## amorphous InGaO_x (In/Ga = 1/1), O atom (bonded to 1 In and 2 Ga at 1.85 to 2.11 Å), non-defective cell, melt-quench realization 8
LAK on r²SCAN geometries results
remark: such values missed their lab check; a learned potential made the glass
¹⁷O C_Q: 5.92 MHz

## a-In–Ga–Zn–O with cation ratio In:Ga:Zn = 4:1:1, O atom (bonded to 3 In and 1 Zn; 3.00 Å from the defect) at an O vacancy (charge 0; the missing O was bonded to 3 In; nearest metals In at 1.7 Å, In at 2.1 Å, In at 2.5 Å, In at 3.1 Å and In at 3.1 Å)
HSE06 on r²SCAN geometries results
remark: such values missed their lab check; a learned potential made the glass; it may ionize in a larger cell; the sign means little, as η is near 1
¹⁷O C_Q: -2.62 MHz